Calculated properties

RS-DDH gives Cl2 Cr1 F4 La1 (I4/mmm, tetragonal) a calculated energy gap of 5.76 eV.
hybrid DFT (HSE06) gives a (001) film of Ca3Ni4In4 (about 8 Å thick (on the ordered crystal's own axes), with Tl for the outermost In) a calculated energy gap of 0.00 eV.
hybrid DFT (HSE06) gives the (11-20) surface of TiVInC (P63mc) (7.6 Å film) a calculated energy gap of 0.00 eV.
HISS predicts that Ga2 S1 Si1 (I-42d, tetragonal) has a calculated energy gap of 2.33 eV.
DFT (r2SCAN) gives Ba1 Ga4 O7 (P6<sub>3</sub>/m, hexagonal) a calculated energy gap of 3.82 eV.
hybrid DFT (HSE06) gives the (100) surface of LaNiGa3 (I-4m2) (6.3 Å film) a calculated energy gap of 0.00 eV.
hybrid DFT (HSE06) gives an Al3 Cu1 Ni4(110) slab (P4/mmm, tetragonal) (10.2 Å thin film) a calculated energy gap of 0.00 eV.
PBEsol+SOC predicts that Ca5 Ir3 O6 S6 (P-62m, hexagonal) has a calculated energy gap of 0.00 eV.
DFT (LDA) predicts that the (11-20) surface of InAlAs2 (P3m1) (12.4 Å film) has a calculated energy gap of 1.05 eV.
hybrid DFT (HSE06) predicts that V2 W5 (C2/m, monoclinic) has a calculated energy gap of 0.00 eV.
HISS gives a C1 Hf6 N2(11-20) slab (P-31m, trigonal) (11.1 Å thin film) a calculated energy gap of 0.00 eV.
hybrid DFT (HSE06) predicts that Zr4Co3NiBi4 (P-43m) has a calculated energy gap of 0.00 eV.
DFT (LDA) predicts that a (10-10) film of MgSc3In2 (about 9 Å thick ({211} on the underlying cubic axes)) has a calculated energy gap of 0.00 eV.
DFT (r2SCAN) predicts that zinc-blende AlN has a calculated energy gap of 3.94 eV. Experiment gives AlN (F-43m) a band gap of 5.34 eV (zincblende).
WC gives Ba1 Cu1 O1 S1 (Pmmm, orthorhombic) a calculated energy gap of 0.00 eV.
r2SCANh predicts that Mg3CdHgSeTe4 (P1) has a calculated energy gap of 2.29 eV.
hybrid DFT (HSE06) gives a Cr4 Ru1(100) slab (I4/m, tetragonal) (6.4 Å thin film) a calculated energy gap of 0.00 eV.
DFT (LDA) gives Mo1 Ta1 (Pmmm, orthorhombic) a calculated energy gap of 0.00 eV.
DFT (PBEsol) gives Ba4Ca5Se3Te6 (C2) a calculated energy gap of 1.37 eV.
DFT (r2SCAN) predicts that B5 C3 Hf8 (I4/mmm, tetragonal) has a calculated energy gap of 0.00 eV.
r2SCAN+rVV10 predicts that the (111) surface of Ni6Zn2N (Fm-3m) (8.3 Å film) has a calculated energy gap of 0.00 eV.
hybrid DFT (HSE06) gives Ag1 Cr2 O8 Sc1 (I-4m2, tetragonal) a calculated energy gap of 2.02 eV.
DFT (PBEsol) predicts that CuIrIn4 (P4/mmm) has a calculated energy gap of 0.00 eV.
vdW-DF2 predicts that In1 N3 Sc2 (P4/nmm, tetragonal) has a calculated energy gap of 0.36 eV.
DFT (PBEsol) predicts that an ordered CuIn<sub>0.5</sub>Al<sub>0.5</sub>SSe(100) slab (C2, monoclinic) (11.0 Å thin film) has a calculated energy gap of 0.84 eV.
hybrid DFT (HSE06) predicts that a (0001) thin film of Nb1 Ru3 (thickness of about 9 Å, with substitution of the outermost Ru by Co) has a calculated energy gap of 0.00 eV.
HISS+SOC predicts that an Al1 La3 Zn2(110) slab (P4/mmm, tetragonal) (10.4 Å thin film) has a calculated energy gap of 0.00 eV.
vdW-DF3-opt2 gives Ag7Cu (P4/mmm) a calculated energy gap of 0.00 eV.
hybrid DFT (HSE06) predicts that the (010) surface of Y2PtGa2 (C2/m) (6.4 Å film) has a calculated energy gap of 0.00 eV.
hybrid DFT (HSE06) gives Ir1 Ni3 Pt3 (R-3, rhombohedral) a calculated energy gap of 0.00 eV.
DFT (LDA) predicts that an O2 Y1(010) slab (C2/m, monoclinic) (9.3 Å thin film) has a calculated energy gap of 2.52 eV.
DFT (LDA) gives a Ca1 Pd4 Sn2(101) slab (I4/mcm, tetragonal) (5.8 Å thin film) a calculated energy gap of 0.00 eV.